A neutral O vacancy (site 1 of 5) in a sheet of Nb2O5 (28-atom cell, O-rich) was studied in DFT-r2SCAN, where its ΔE_f equals 6.01 eV.
Within DFT-PBE, a neutral Si vacancy in HfPtSi (F-43m) (24-atom cell) is found to have a theoretical widest band gap in the vicinity of the Fermi level of 0.600 eV and a theoretical ε(lowest unoccupied) − ε(highest occupied) of 0.000 eV.
HfZrN2 (P-6m2) was studied in PET-MAD-S 1.6 (machine-learned potential), where its formation energy from the elements equals -1.95 eV atom⁻¹.
Hg at the Zn position (Hg_Zn) (site 2 of 2) in cadmium zinc sulfide (CdZn2S3) (R3) (1 out of 8) was studied in HSE03, where its theoretical widest band gap in the vicinity of the Fermi level equals 2.081 eV and its theoretical ε(lowest unoccupied) − ε(highest occupied) equals 2.081 eV.
Al at the Si position (Al_Si) (site 1 of 2) in ordered Sn0.1Si0.4Ge0.5 (I-4m2) (25% Al doping) was studied in DFT-PBEsol, where its theoretical ε(lowest unoccupied) − ε(highest occupied) equals 0.000 eV.
Within PET-OMAD-S (machine-learned potential), ordered W0.5Mo0.5O2(0 1 0) surface (Cmmm) (slab thickness = 10.5 Å) is found to have a specific surface energy of 1.54 J m⁻².
Within DFT-PBEsol, neutral Te on the Hf site (Te_Hf) in a sheet of Hf2ZrS4Te2 (supercell of 36 atoms) is found to have a VBM depth below vacuum of 5.51 eV.
Within HSE06@PBE, an atomically thin sheet of CdI2-type SnSe2 (3 layers thick) is found to have a theoretical band gap of 1.23 eV. In experiments on bulk SnSe2 (CdI2 type (C6), P-3m1), the band gap is 1.0 eV (indirect).
The (110) surface of zinc-blende SiGe (F-43m) (7.9 Å film, hydrogen-capped) was studied in DFT-PBE, where its EA equals 3.35 eV.
Br at the S position (Br_S) in lithium sulfide (Li2S) (Immm) (biaxial ε_∥ = +3.6% on (110), doping level 1/8) was studied in DFT-PBE (remark: doubtful), where its total spin moment per cell equals 0.186 μ_B and its maximum site-projected spin moment equals 0.002 μ_B.
Within HSE06@PBE, aluminum arsenide (AlAs) is found to have a theoretical band gap of 2.09 eV. Experimentally, AlAs (F-43m) has a band gap of 2.15 eV (zincblende, 300 K, indirect).
Within DFT-PBE, a (1 1 0) slab of Pt-Al compound PtAl4 (I4/m) (slab thickness = 8.8 Å) (remark: doubtful: it includes the strain energy of another functional's geometry) is found to have a specific surface energy of 0.57 J m⁻².